Computed values

## L12 MnPt3 (Pm-3m), Ta substituting for Mn, 1 in 8
PBEsol results
remark: doubtful
ΔE_sub: -2.04 eV

## Mo2AlC (R3m, rhombohedral), point defect Ta_Mo (site 2 of 2), 1 in every 14 substituted
PBEsol results
ΔE_sub: -0.63 eV

## AgInSe2 (R-3m), Ru substituting for Ag, 1 in 13
r²SCAN results
ΔE_sub: 0.55 eV

## Hf3Si2 (P4/mbm, tetragonal), point defect Y_Hf (6-fold site), 1 in every 18 substituted
PET-MAD-S 1.6 (machine-learned potential) results
ΔE_sub: 0.70 eV